Crystal	Space group	Functional	Result
Li3TaSe4	P-43m, No. 215	r2SCAN+rVV10	volume 30 Å³ per atom
Hf5Sn4	P63/mcm, No. 193	r2SCAN	heat of formation -0.4 eV per atom
Sr2FeRhO6	I4/mmm, No. 139	r2SCAN+U	magnetization M 0.0 Bohr magnetons per atom
Ti2Pd3	Cmcm, No. 63	PBE	incompressibility 156 GPa
KSiO2(OH)	P21, No. 4	r2SCAN+rVV10	heat of formation -2.4 eV per atom
Sb4SeS5	P1, No. 1	r2SCAN+rVV10	volume 27 Å³ per atom
LuMnCo4	P63mc, No. 186	r2SCAN	density 9.55 g cm⁻³; E_compound − E_competing phases -28 meV/atom; cohesive energy 4.60 eV per atom; total DOS at the Fermi energy 0.75 per eV per atom
HgW2Se4	Pmm2	r2SCAN+rVV10	density 8.31 g cm⁻³; cohesive energy 4.49 eV per atom